atomic O adsorbed on Ru(0001) precovered with 0.6 cymene per nm², 1.59 nm² cell, cymene: p-cymene
functional: rev-vdW-DF2
net Bader charge on the adsorbate: -0.88 e
work function change on adsorption: 0.02 eV
highest harmonic wavenumber of the adsorbate: 469 cm-1

SiH2I adsorbed on Si-terminated CoSi2(111) precovered with 6.3 I per nm², 1.12 nm² cell
functional: rev-vdW-DF2
net Bader charge on the adsorbate: -0.07 e
work function change on adsorption: 0.12 eV
highest harmonic wavenumber of the adsorbate: 2162 cm-1

atomic Rh adsorbed on Rh(111)
functional: rev-vdW-DF2
net Bader charge on the adsorbate: 0.01 e
work function change on adsorption (one adsorbate per 1.01 nm²): -0.40 eV
highest harmonic wavenumber of the adsorbate: 185 cm-1

N(CH3)2 adsorbed on the Al-terminated RuAl(100) surface
functional: rev-vdW-DF2
net Bader charge on the adsorbate: -0.92 e
work function change on adsorption (one adsorbate per 1.07 nm²): -0.19 eV
highest harmonic wavenumber of the adsorbate: 2937 cm-1

chlorine atom adsorbed on the clean (111) facet of Cu2O, coverage 0.81 per nm²
functional: r2SCAN+rVV10
remark: a self-trapped state could be lower; the gap nearly closes, so it's sensitive to the cell and method; distant slab atoms move, so it may depend on the cell's size; the surface is metastable, as it has a lower form
net Bader charge on the adsorbate: -0.57 e
vacuum level shift on adsorption: 0.47 eV
magnitude of the adsorbate's Hirshfeld spin moment: 0.02 μB

CH2NHCHC/Ni(111)
functional: rev-vdW-DF2
net Bader charge on the adsorbate: -0.38 e
work function change on adsorption (one adsorbate per 0.85 nm²): -1.15 eV
highest harmonic wavenumber of the adsorbate: 3463 cm-1

benzotriazole adsorbed on Si(100)-(2×1), with one Cl on each dimer atom, coverage 0.85 per nm², intact
functional: r2SCAN+rVV10
net Bader charge on the adsorbate: 0.02 e
vacuum level shift on adsorption: 0.06 eV

BuOH adsorbed on amorphous Al2O3 with 7.2 OH per nm², coverage 0.90 per nm², intact
functional: r2SCAN+rVV10
remark: one small patch, and a learned potential made the glass; the surface is metastable, as it has a lower form
net Bader charge on the adsorbate: -0.01 e
vacuum level shift on adsorption: -0.58 eV

TaCl5 adsorbed on the clean m-HfO2(-111) surface, coverage 0.76 per nm², intact
functional: r2SCAN+rVV10
net Bader charge on the adsorbate: -0.25 e
vacuum level shift on adsorption: 0.74 eV

SiF2N(CH3)2 adsorbate on PtSi(011) with Si termination, indexed with axes b < a < c
functional: rev-vdW-DF2
net Bader charge on the adsorbate: 0.01 e
work function change on adsorption (one adsorbate per 1.58 nm²): -0.49 eV
highest harmonic wavenumber of the adsorbate: 3048 cm-1

butanal adsorbed on bare θ-TaN(0001), ending in Ta, coverage 1.12 per nm², intact
functional: r2SCAN+rVV10
remark: the surface is metastable, as it has a lower form
net Bader charge on the adsorbate: -1.18 e
work function change on adsorption: -0.96 eV

SiMe(NMe2)3 adsorbed on α-cristobalite SiO2(101) with 4.9 single silanols per nm², coverage 0.61 per nm², intact
functional: r2SCAN+rVV10
net Bader charge on the adsorbate: 0.12 e
vacuum level shift on adsorption: -0.54 eV

CH3N(C)CH2 adsorbed on Ni-terminated δ-Ni2Si(100) (axes b < a < c)
functional: rev-vdW-DF2
net Bader charge on the adsorbate: -0.42 e
work function change on adsorption (one adsorbate per 1.05 nm²): -0.53 eV
highest harmonic wavenumber of the adsorbate: 3062 cm-1

Ti(NH2)Cl4 on N/Ti-terminated TiN(100)
functional: rev-vdW-DF2
net Bader charge on the adsorbate: -1.13 e
work function change on adsorption (one adsorbate per 1.07 nm²): 1.97 eV
highest harmonic wavenumber of the adsorbate: 3435 cm-1

Si-terminated TiSi(210) (lattice constants b < c < a) with adsorbed TiCl2
functional: rev-vdW-DF2
net Bader charge on the adsorbate: -0.08 e
work function change on adsorption (one adsorbate per 0.97 nm²): -0.02 eV
highest harmonic wavenumber of the adsorbate: 380 cm-1

Ta(CH2) adsorbed on the Al-terminated Al3Ta(110) surface
functional: rev-vdW-DF2
net Bader charge on the adsorbate: -0.82 e
work function change on adsorption (one adsorbate per 1.4 nm²): 0.04 eV
highest harmonic wavenumber of the adsorbate: 3024 cm-1